DFT results

When C (I4/mmm) is calculated with DFT (LDA), the density of states within about 0.2 eV of the Fermi level is 0.367 states/eV per atom and the mean Fermi velocity is 8.268 10⁵ m/s.
When ScGaAl2O6 (P-3m1) (constrained to the ScInAl2O6 lattice) is calculated with DFT-PBEsol (remark: without LO-TO splitting), the top optical phonon is 711 cm⁻¹.
We ran DFT-PBEsol on Nb6AgPd3 (Amm2) and found that its bulk modulus is 190 GPa.
We ran DFT-r2SCAN on Hf2Zn3Al3 (Pmmm) and found that its lattice constant a is 4.021 Å, its lattice constant b is 4.031 Å, its lattice constant c is 7.994 Å, its density is 8.126 g/cm³, its mean distance to the nearest neighbour is 2.826 Å and its shortest distance from Al to its first shell of neighbours is 2.827 Å.
When SiSn (I-4) (+0.8% biaxial strain parallel to (001)) is calculated with DFT-PBEsol, the volume is 26.8 Å³ per atom.
We ran DFT-HSE06 on MgZn2Te3 (Cm) and found that its energy of formation is -0.74 eV per atom.
When Mg3RuAu2 (P4/mmm) is calculated with PET-OMat-S (machine-learned potential), the energy of formation is -0.34 eV per atom.
When Rh2MnGa (Fm-3m) is calculated with AM05, the density of states within about 0.2 eV of the Fermi level is 0.659 states/eV per atom, the mean Fermi velocity is 2.171 10⁵ m/s, the spin polarisation near the Fermi level is 86.42 % and the largest spin moment on one atom is 3.365 μB.
When Sn2Te3 (R-3m) (+2.4% biaxial strain in the (0001) plane) is calculated with rev-vdW-DF2 (remark: doubtful), the energy relative to the unstrained cell is 3.277 meV/atom.
We ran DFT-r2SCAN on Al6BAs7 (R3m) (+0.75% biaxial strain parallel to (0001)) and found that its hole mass (harmonic mean over directions) is 0.219 m_e, its energy relative to the unstrained cell is 1.310 meV/atom and its mean in-plane stress, positive in tension is 1.270 GPa.
We ran r2SCAN+D3(BJ) on Ruddlesden–Popper Sr3Ru2O7 (I4/mmm) (+2% biaxial strain parallel to (110)) and found that its net moment is 0.34 μB per atom.
We ran DFT-HSE06 on a 2D form of VOCl (+4.8% in-plane biaxial strain) (remark: doubtful: this k-mesh is coarse for a metal) and found that its electron affinity is 4.98 eV.